DFT results

r2SCAN, with the LDA for the positron, unrelaxed gives Ca1 Co1 Ru1 Si2 (I-4m2) (vacancy: Co) a V_Co positron lifetime of 192 ps.